unmodified gold (111), ordered monolayer of the carboxylic acid C9H18O2 (R-COOH → RCOO* + ½ H2, R = octyl), 5.49 molecules per nm², 2 per cell by optB88-vdW on rev-vdW-DF2 geometries (remark: not checked against measurements; without the herringbone reconstruction) => reaction energy per molecule (from the uncoated surface and the gas, negative if favourable) -0.75 eV
the reaction Ta(CH3)3Cl* → Ta(CH3)2Cl* + CH3* on Al-terminated Al3Ta(110) by harmonic transition-state theory on rev-vdW-DF2 (remark: this method missed its lab check on barriers) => log10 of the forward rate constant in s⁻¹ (200 °C) 7.2, log10 of the forward rate constant in s⁻¹ (300 °C) 8.3, log10 of the forward rate constant in s⁻¹ (400 °C) 9.2, log10 of the backward rate constant in s⁻¹ (300 °C, per site at unit coverages) 8.4
electron-induced dipolar dissociation (DD) of an isolated FeH molecule into Fe⁺ and H⁻ by CCSD(T)//ωB97X-D3(BJ) (remark: not checked against measurements; spin-contaminated; a ground state's spin is unsure) => thermochemical threshold energy at 0 K 8.93 eV
the gas-phase ion-pair formation e⁻ + GeMe3(CH2tBu) → GeMe3⁻ + CH2tBu⁺ (rearranged) + e⁻ by PBE0-D3(BJ)//ωB97X-D3(BJ) (remark: not checked against measurements) => thermochemical threshold energy at 0 K 8.50 eV